Calculated properties

Ag<sub>2</sub>Y [Imma] | DFT (r2SCAN) | abs. cross section per particle volume (small sphere in water, 400–700 nm): 33 μm²/μm³ | abs. cross section per particle volume (small sphere in water, 700–1350 nm): 3.8 μm²/μm³
L12-ordered PtFe<sub>3</sub> | DFT (r2SCAN) | abs. cross section per particle volume (small sphere in water, 400–700 nm): 15 μm²/μm³ | abs. cross section per particle volume (small sphere in water, 700–1350 nm): 4.9 μm²/μm³